Simulation summary

formula  space group  case  method  remark  isotropic ¹⁷⁷Hf hyperfine coupling a [MHz]  axial ¹⁷⁷Hf hyperfine coupling b (A∥ = a + 2b) [MHz]
hafnium zirconate  Pc  O-site C neighboring O-site C (C$_\text{O}$–C$_\text{O}$), polar orthorhombic phase, Hf and Zr in alternate (001) planes, charge +1, spin 1/2, on the O site with 2 Hf and 2 Zr at a mean 2.19 Å and the O site with 2 Hf and 2 Zr at a mean 2.19 Å, about C1 symmetry, nucleus: Hf with 6 O at 2.03 to 2.26 Å and 1 C at 2.43 Å, 2.43 Å from the atom with the most spin  hybrid DFT (HSE06)  hardly checked against measurements for such a metal; this charge is never the stable one; the isotropic part lacks core polarization  -12.5  -0.54
hafnium(IV) oxide  Pca2$_{1}$  O-site F neighboring Hf-site Y (F$_\text{O}$–Y$_\text{Hf}$), charge +1, spin 1/2, on the O site with 3 Hf at a mean 2.10 Å, about C1 symmetry, nucleus: Hf with 7 O at 2.04 to 2.22 Å, 2.17 Å from the atom with the most spin  hybrid DFT (HSE06)  the electron may be partly the host's own; the isotropic part lacks core polarization  -20.3  0.71